DFT results

PBEsol gives In2AlGaSe4 (space group C2, #5) a mean bond length between the Se site and its 2 nearest neighbours of 2.424 Å.